First-principles data

ZnWO4 (P2/c) (-2% uniaxial strain along [010]) was studied in MACE-MPA-0+D3(BJ) (machine-learned potential), where its energy relative to the unstrained cell equals 2.125 meV/atom and its uniaxial stress, positive in tension equals -3.066 GPa.

Mg2Cd3SSe4 (R3m) (-1.5% biaxial strain in the (0001) plane) was studied in vdW-DF2, where its energy relative to the unstrained cell equals 3.394 meV/atom and its mean in-plane stress, positive in tension equals -1.169 GPa.

Li2AgBiBr6 (R3) (+3% biaxial strain in the (0001) plane, other dimensions held) was studied in DFT-PBEsol, where its energy relative to the unstrained cell equals 7.951 meV/atom and its mean in-plane stress, positive in tension equals 1.481 GPa.

Within GFN1-xTB (tight binding), In3Ga4P6As (R3m, #160) (-3% biaxial strain parallel to (0001)) is found to have an energy relative to the unstrained cell of 19.08 meV/atom and a mean in-plane stress, positive in tension of -4.443 GPa.

Within PET-OMat-S (machine-learned potential), Si (silicon) (Ia-3, #206) (-2% biaxial strain parallel to (001)) is found to have an energy relative to the unstrained cell of 8.317 meV/atom and a mean in-plane stress, positive in tension of -3.791 GPa.

Mg2TiO4 (magnesium orthotitanate) (P-3m1, #164) (applied [1-100]–[0001] shear of +4.5%) was studied in r2SCAN+D3(BJ)-ATM, where its energy relative to the unstrained cell equals 3.140 meV/atom and its shear stress equals 2.045 GPa.

NaScPb2O6 (R3) (+1% biaxial strain in the (10-10) plane, other dimensions held) was studied in DFT-PBEsol, where its energy relative to the unstrained cell equals 1.968 meV/atom and its mean in-plane stress, positive in tension equals 2.319 GPa.

Within DFT (r2SCAN), CdSnSb2 (I-42d, #122) (-2.4% biaxial strain parallel to (100)) is found to have an energy relative to the unstrained cell of 7.474 meV/atom and a mean in-plane stress, positive in tension of -1.459 GPa.

Within DFT (r2SCAN), 2H-CuAlO2 (P63/mmc) (-4.5% uniaxial strain along [1-100], other dimensions held) is found to have an energy relative to the unstrained cell of 22.74 meV/atom and a uniaxial stress, positive in tension of -16.54 GPa.

ordered Ga0.5Al0.5N (R-3m, #166) (uniaxial strain ∥ [0001]: +2.25%) was studied in DFT-PBEsol, where its energy relative to the unstrained cell equals 7.534 meV/atom and its uniaxial stress, positive in tension equals 12.60 GPa.

Within DFT (r2SCAN), MgO (magnesia) (uniaxial strain ∥ [111]: +1.5%) is found to have an energy relative to the unstrained cell of 2.198 meV/atom and a uniaxial stress, positive in tension of 5.449 GPa.

Within DFT (r2SCAN), Sr2CN2F2 (P-3m1, #164) (uniaxial strain ∥ [1-100]: -0.5%) is found to have an energy relative to the unstrained cell of 0.091 meV/atom and a uniaxial stress, positive in tension of -0.352 GPa.

Within DFT-PBEsol, BiCuSeO (P4/nmm, #129) (under biaxial strain of +1.5% in the (001) plane, other dimensions fixed) is found to have an energy relative to the unstrained cell of 5.120 meV/atom and a mean in-plane stress, positive in tension of 3.119 GPa.

Within WC, B2NP (R3m) (+3% biaxial strain in the (10-10) plane) is found to have an energy relative to the unstrained cell of 25.95 meV/atom and a mean in-plane stress, positive in tension of 14.83 GPa.

Within DFT-PBEsol, FrAgCu2Se2 (C2/m, #12) (-1% biaxial strain parallel to (010)) is found to have an energy relative to the unstrained cell of 0.669 meV/atom and a mean in-plane stress, positive in tension of -0.371 GPa.

Ag2CuAsTe4 (I-4, #82) (+2% biaxial strain parallel to (110)) was studied in PET-OMAD-S (machine-learned potential), where its energy relative to the unstrained cell equals 4.799 meV/atom and its mean in-plane stress, positive in tension equals 1.296 GPa.